Computed values

optB88-vdW on rev-vdW-DF2 geometries gives an ordered monolayer of the phosphonic acid C6H6F9O3P (R-PO(OH)2 → RPO3H* + ½ H2, R = 1H,1H,2H,2H-perfluorohexyl) on clean Ru(0001) (molecules packed at 2.65 per nm², 1 to a cell) (remark: this kind of calculation missed its lab check; such changes were mostly too negative; noisy by about 0.05 eV) a change in work function on coating of -1.36 eV.
DD-r²SCAN predicts that the aluminum–vacancy complex (Al_Si–Vac_O) in α-quartz SiO2 (total magnetic moment 1 μB for q = 0 and 0 μB for q = -1) (remark: one charge is never the lowest (negative U); such values missed their lab check) has a vertical emission energy if radiative (electron capture at charge 0) of 2.80 eV, a vertical photoionization energy (electron release from charge -1) of 7.08 eV, a vertical emission energy if radiative (hole capture at charge -1) of 3.50 eV and a vertical photoionization energy (hole release from charge 0) of 7.78 eV.
HSE06 ΔSCF on r²SCAN+rVV10 geometries gives a Cl atom (in Cl2Si; bonded to Si; accepting an H bond from O; Cl-Si 2.19 Å) of the adsorbed product of the step O-H* + O-SiCl3* → (O)2SiCl2* + HCl (earlier: SiCl4 binds at O-H and loses Cl as HCl) on hydroxylated alpha-phase Al2O3 (0001) with 15.3 × 10¹⁴ bridging OH groups per cm² (adsorption density 0.73 nm⁻²) (remark: its lab check passed, but had no case like this; the product may have lower forms) a core-level Cl 2p3/2 binding energy (from the vacuum level of the adsorbate-free surface, calibrated to one measured line) of 203.37 eV.
PW6B95-D3(BJ)//ωB97X-D3(BJ) gives the insertion reaction MoO2Br2 + SiHCl → MoO2(SiHBrCl)Br in the gas phase (remark: the same calculation in ωB97M-V missed its lab check on transition metals' reaction enthalpies; a species has a lower, rearranged form) a reaction enthalpy at 298 K of -161.3 kJ/mol.